Simulation summary

compound  case  theory  remark  result
α-cristobalite SiO2(101) with 4.9 single silanols per nm²  C atom (in C6H16NSi; bonded to 2 H, N and C; one of 2 alike) of the adsorbed product of the step O-H* + SiMe3(NEt2) → O-SiMe2(NEt2)* + CH4, coverage 0.61 per nm²  r2SCAN+rVV10  the product may have lower forms  shortest C–H bond length 1.09 Å; largest bonded C–H distance 1.10 Å; d(C–N) 1.49 Å; C-C bond distance 1.52 Å; height h above the top non-H atom of the adsorbate-free slab 1.8 Å
pristine α-Al2O3(0001)  C atom (bonded to 2 H, C and Ga, and to Al of the surface) of intact adsorbed GaEt3, adsorbed at an areal density of 0.73/nm²  r2SCAN+rVV10  at best metastable, as a reacted form is lower  shortest C–H bond length 1.10 Å; largest bonded C–H distance 1.11 Å; C-C bond distance 1.54 Å; d(C–Ga) 2.29 Å; C–Al bond length to the surface 2.07 Å; height h above the top non-H atom of the adsorbate-free slab 2.5 Å
β-Si3N4(0001) surface with 6.0 NH2 and 6.0 NH groups per nm²  C atom (in CH3; bonded to 3 H, and to N of the surface) of reacted CH2 (turned into CH3 (with H from the slab, on N)), adsorbed at an areal density of 0.67/nm²  r2SCAN+rVV10  other products may be lower  shortest C–H bond length 1.09 Å; largest bonded C–H distance 1.10 Å; C–N bond length to the surface 1.46 Å; height h above the top non-H atom of the adsorbate-free slab 1.3 Å
clean (-111) face of HfO2 in the monoclinic phase  C atom (bonded to 2 H, C and Ga, and to Hf of the surface) of intact adsorbed GaEt3, adsorbed at an areal density of 0.76/nm²  r2SCAN+rVV10  -  shortest C–H bond length 1.10 Å; largest bonded C–H distance 1.11 Å; C-C bond distance 1.53 Å; d(C–Ga) 2.08 Å; C–Hf bond length to the surface 2.78 Å; height h above the top non-H atom of the adsorbate-free slab 1.8 Å
bare Si(100), with buckled dimers (p(2×2))  C atom (bonded to 2 H, C and Ga; C-C 1.53 Å, C-Ga 2.00 Å; one of 2 alike) of intact adsorbed GaEt3, coverage 0.85 per nm²  r2SCAN+rVV10  at best metastable, as a reacted form is lower  shortest C–H bond length 1.09 Å; largest bonded C–H distance 1.10 Å; height h above the top non-H atom of the adsorbate-free slab 2.9 Å
bare TiN(100)  C atom (in C2H6N; bonded to 3 H and N; one of 2 alike) of the adsorbed product of the step Hf(NMe2)4 → Hf(NMe2)3* + NMe2*, coverage 0.86 per nm²  r2SCAN+rVV10  the program warned about the relaxation's electronic state; the product may have lower forms  shortest C–H bond length 1.09 Å; largest bonded C–H distance 1.11 Å; d(C–N) 1.44 Å; height h above the top non-H atom of the adsorbate-free slab 3.0 Å
Mo(110) (clean surface)  C atom (bonded to 3 H and Si; one of 3 alike) of intact adsorbed SiMe3Cl, adsorbed at an areal density of 0.89/nm²  r2SCAN+rVV10  at best metastable, as a reacted form is lower  shortest C–H bond length 1.09 Å; largest bonded C–H distance 1.10 Å; d(C–Si) 1.85 Å; height h above the top non-H atom of the adsorbate-free slab 3.5 Å
bare Ru(0001)  C atom (in C4H9S; bonded to 2 H and 2 C; one of 2 alike) of reacted BuSH (split into C4H9S (on Ru) and H (on Ru)), coverage 0.99 per nm²  r2SCAN+rVV10  other products may be lower  shortest C–H bond length 1.10 Å; largest bonded C–H distance 1.11 Å; C-C bond distance 1.52 Å; height h above the top non-H atom of the adsorbate-free slab 3.3 Å
W(110) (clean surface)  C atom (in C8H23HfN4; bonded to 2 H and N, and to 3 W of the surface) of reacted Hf(NMe2)4 (split into C8H23HfN4 (on W) and H (on W)), adsorbed at an areal density of 0.88/nm²  r2SCAN+rVV10  other products may be lower  shortest C–H bond length 1.11 Å; largest bonded C–H distance 1.13 Å; d(C–N) 1.47 Å; shortest C–W bond length to the surface 2.34 Å; longest C–W bond length to the surface 2.45 Å; height h above the top non-H atom of the adsorbate-free slab 1.8 Å
O-covered Ir(111) (0.25 ML, fcc sites, 2×2)  C atom (bonded to 3 H and N; one of 8 alike) of intact adsorbed Zr(NMe2)4, adsorbed at an areal density of 0.98/nm²  r2SCAN+rVV10  -  shortest C–H bond length 1.09 Å; largest bonded C–H distance 1.10 Å; d(C–N) 1.48 Å; height h above the top non-H atom of the adsorbate-free slab 1.7 Å